DFT results

trigonal La2Au6Al in P-3m1, No. 164 was studied in optB88-vdW, where its formation enthalpy equals -0.70 eV/atom. Within PET-OMat-S+D3(BJ) (machine-learned potential), trigonal Ca2BiI in P3m1, No. 156 is found to have a mean atomic volume of 39.0 A^3/atom.